DFT results

With PET-OMAD-S (machine-learned potential), we obtain for Ta₅Nb₂MoC₈ (Pm) a polycrystalline transverse sound velocity of 3.365 km s⁻¹ and a Debye temperature from elastic constants of 499.9 K.
With r²SCAN+rVV10, we obtain for Ti₃NbS₈ (P3̄m1) (remark: doubtful: it includes the strain energy of another functional's geometry) an energy of mixing ΔE_mix (reference states: TiS₂ and NbS₂, both in space group P3̄m1) of 3.714 meV per atom.
With rVV10, we obtain for a neutral Mo vacancy (site 2 of 2) in Mo2VSe6 (Cm) (27-atom cell, from the pure elements) a formation energy E_f of 3.85 eV.
With r2SCAN meta-GGA, we obtain for neutral Va_Ti (14-fold site) in Ti₆IrGe₂ (P6̄2m) (27-atom simulation cell) a largest host-atom relaxation distance of 0.233 Å.
Calculations on Ta₁₂OsRu₃ (I4/mmm) with r2SCAN meta-GGA yield a reflectance R at λ = 589 nm of 54.44 %, a RI at 589 nm of 3.439, a k (589 nm) of 3.238, a RI at 193 nm of 1.768 and a k (193 nm) of 3.066.
Calculations on S substituting for P (site 5 of 5) in In5GaP5As (Cm) (1 in 15) with DFT (PBEsol) (remark: doubtful) yield a substitution energy E_sub of -0.16 eV.
Calculations on the (100) surface of Ag8Sb (I4/mmm) (8.7 Å film) with r²SCAN+SOC yield a density of states N(E) averaged over approximately EF ± 0.2 eV of 0.270 states/eV per atom.
With r2SCAN meta-GGA, we obtain for Cd₂Hg₃Zn₂Te₇ (P1) a cell parameter a of 4.540 Å, a unit-cell edge length b of 10.20 Å and a unit-cell edge length c of 11.14 Å.
With HSE12s, we obtain for Na_Ca in CaYSe₂ (P4/mmm) (on 1 of 8 sublattice sites) a density of states N(E) averaged over approximately EF ± 0.4 eV of 0.244 states/eV per atom.
With r2SCAN meta-GGA, we obtain for WPtAu (100) (P4/nmm) (5.5 Å thick layer) a calculated electronic band gap of 0.00 eV.
Calculations on a (101̄0)-oriented slab of Ba₂YS₃ (~14 Å thick, indexed on the ordered crystal's axes, outermost Ba replaced by Ca) with r2SCAN meta-GGA yield a vacuum work function of 3.37 eV.
Calculations on K₂Na₂OBr₂ (I4/mmm) with DFT (PBEsol) (remark: doubtful) yield a mean clamped-ion dielectric constant of 2.852 and a zero-frequency electronic refractive index (directional average) of 1.689.
Calculations on Mo₅Ag (P2/m) with MACE-MPA-0 (machine-learned potential) (remark: without LO-TO splitting) yield a highest Γ-point phonon frequency of 189 1/cm.
With DFT (PBEsol), we obtain for Ge substituting for Ga (site 1 of 3) in Y2AuZn3Ga4 (C222) (1 in 12) a substitution energy E_sub of 0.30 eV.
Calculations on Pt₅Cu (110) (P4/mmm) (7.8 Å thick layer) with HSE06 hybrid DFT yield a calculated electronic band gap of 0.00 eV.
Calculations on In_Si (next to 9 Si, 4 Ti and 1 W) in Ti₃WSi₈ (C222) (on 1 of 16 sublattice sites) with SOGGA (remark: doubtful: it includes the strain energy of another functional's geometry) yield a substitution energy E_sub of 1.96 eV.